r2SCAN+rVV10 gives the monoclinic TlTeS (10-1) surface (space group P2_1, No. 4) an IP of 4.54 eV.
r2SCAN+rVV10 predicts that the monoclinic Ga2S5 (20-1) surface (space group C2/m, No. 12) has an IP of 5.90 eV.
r2SCAN+rVV10 gives the monoclinic W2ScLiO8 (010) surface (space group C2/c, No. 15) an IP of 7.98 eV.
r2SCAN+rVV10 predicts that the tetragonal ZnCdMg2S4 (102) surface (space group I-42m, No. 121) has an IP of 6.55 eV.